thermal ALD of Ir on Ir(100) using Ir(acac)3 and H2O, doses: 10 Pa for 2 s then 100 Pa for 10 s, with 5 s purges, acac: acetylacetonate; a mean-field microkinetic model on optB88-vdW//rev-vdW-DF2 (worse than guessing on published processes) (remark: this model missed its lab check; the model has no sink for the precursor's carbon, so any that stays limits growth; saturation is unsure, as dense layers rebuild the surface; no growth of Ir, with solid C favoured; that may be false, as this functional puts deposition too far uphill); net Ir growth per cycle (100 °C): 0.00 atoms/nm²